Compound & Space group & experimental value & Method & Result \\
\hline
NaSe & R3m & NaSe (Li2O2 type, P63/mmc): density 3.35 g/cm³ & HSE06 hybrid DFT & density ρ 3.261 g/cm^3; mean nearest-neighbour distance 2.695 angstrom; lattice constant a 4.639 angstrom; c-axis lattice parameter 16.71 angstrom; average distance from the Se site to its first coordination shell 2.429 angstrom \\
Mn₅Ni & P6̄2m & - & r2SCAN meta-GGA & density ρ 8.916 g/cm^3; mean nearest-neighbour distance 2.424 angstrom; lattice constant a 4.275 angstrom; c-axis lattice parameter 3.924 angstrom; mean bond length between the Ni site and its 12 nearest neighbours 2.447 angstrom \\